Crystal  Symmetry  Functional  Calculated SOC-corrected band gap [eV]
Sn6AsSe3S2  C2/m  r²SCAN+rVV10  0.00
Ti2Pt2Au  P4/mbm  r2SCAN  0.00
U3AgCs2S8  Cm  r²SCAN+rVV10  0.00
BiGaBa2As  P2_1/m  HSE06  0.00
NH4AuBr3  Pmc21  r²SCAN+rVV10  0.00
CoThGeN  P4/nmm  r2SCAN  0.00
SnMn4Se8  R-3m  r2SCAN  0.00
Sn2Sc8Te  C2/m  r2SCAN  0.00
Ta14V  P42/mnm  r2SCAN  0.00
MoIr2Ge3  Pmc21  r2SCAN  0.00
BiPt7  Fm-3m  r2SCAN  0.00
Pt4Rh5  I4/mmm  r2SCAN  0.00
ZnIrRh14  Amm2  r2SCAN  0.00
Tl2Rb2Te2Se  C2/m  HSE06  0.08
Ti3Ta3Ir2  R32  r2SCAN  0.00
Au2Ca3Ge4  C2/m  r2SCAN  0.00